DFT results

| formula | symmetry | functional | magnetic moment [Bohr magnetons per atom] |
|---|---|---|---|
| Ba[BO(OH)2]2 | C2/m | r²SCAN | 0.00 |